formula & space group & system & theory & remark & result \\
\hline
a-InGaZnO$_{4}$ at a low density of 5.53 g/cm³ & - & Zn atom (bonded to 4 O; 3.97 Å from the defect) at an O vacancy (charge 0; the missing O was bonded to 2 In and 1 Ga; nearest metals Ga at 1.8 Å, In at 1.8 Å, In at 2.7 Å, Ga at 2.9 Å and Zn at 3.3 Å) & r2SCAN & not checked against measurements; a learned potential made the glass; with the core hole its sign may differ & Zn 1s BE shift (initial state only) vs. mean Zn BE of the defect-free film 0.06 eV; Zn 1s binding energy shift in the initial-state approximation, relative to the same atom without the defect -0.05 eV \\
aqueous Si–O hydrolysis (cluster: SiF$_{3}$-OSi(OH)$_{2}$F, model for: SiO$_{2}$, reagent: H2O, assisting species: H$_{3}$PO$_{4}$) & - & 3 further explicit waters, etchant at 1 mol/L, an alternative to the lowest path found, associative path & LC-ωPBE-D3(BJ)/SMD//B3LYP-D4 & this method missed its lab check; rough, as a constrained structure stands in for a saddle & effective activation Gibbs energy at 25 °C (maximum rise above the lowest preceding minimum, reactants included) 39.8 kJ mol⁻¹ \\
Cl$_{2}$ on an unpassivated Ge(100) wafer surface, p(2×2) with buckled dimers & - & coverage 0.78 per nm², reacted: split into 2 × Cl (on Ge), 1 Cl-Cl bond opened & r2SCAN+rVV10 & - & net Bader charge on the adsorbate's original atoms -1.12 e; adsorption-induced vacuum level shift 0.51 eV \\
AuAl2 & Fm-3m & fluorite-type structure, in tension along [100], other stresses relaxed & r2SCAN & - & volume change at 1% tensile strain 0.2 %; volume change at 2.5% tensile strain 0.5 %; volume change at 5% tensile strain 1.0 %; volume change at 7.5% tensile strain 1.6 %; volume change at 10% tensile strain 2.1 %; volume change at 12.5% tensile strain 2.8 % \\